DFT results

Ga7ZnCa2 in #115
functional: r2SCAN
mean Bader basin volume (Ca): 14.7 Å³
mean Bader basin volume (Zn): 18.0 Å³
mean Bader basin volume (Ga): 21.0 Å³